Simulation summary

compound  space group  case  functional  remark  result
InAlP2  P-4m2  Ta_i  HSE06  a lower state may be missing; a charge may not be stable; a further charge may be stable; this method missed its lab check  highest stable charge 4 e; lowest stable charge -1 e
TiTaN2  I41/amd  migration of the Zn interstitial, chemically ordered alloy  optB86b-vdW on r²SCAN geometries  not checked against measurements  migration barrier (along [100]) 0.66 eV; migration barrier (in all three dimensions) 0.77 eV; solution energy at the highest saddle (against bulk Zn) 9.72 eV